DFT results

Formula	Symmetry	Case	Functional	Remark	Result
La2Zn6PbSi3	P-6m2, #187	-	PET-OMat-S (machine-learned potential)	doubtful: the cell and its end members may not have kept one structure	energy of mixing from LaZn3Si2 and LaZn3Pb2 in the P6/mmm structure 35.94 meV/atom
Na2MnCl4	Pbam	(010) surface, 11.7 Å film	DFT (PBEsol)	-	ionization energy 5.3 eV
Rb2MnTe2	C2/c, #15	H(i) (q = 0), 30-atom supercell, elemental reference states	DFT (PBEsol)	-	formation energy 0.5 eV
Mg6Al3BS12	Pm, #6	-	DFT (PBE)	-	energy of mixing from Mg3B2S6 and Mg3Al2S6 in the Pnnm structure 3.183 meV/atom